Calculated properties

Task: estimate the r²SCAN+rVV10 result for rhombohedral MnSb2S4 (R-3m).
Answer: bulk modulus 41 GPa

Task: estimate the r2SCAN result for monoclinic Nb4LaSr2SbO8 (P21/m).
Answer: bulk modulus 130 GPa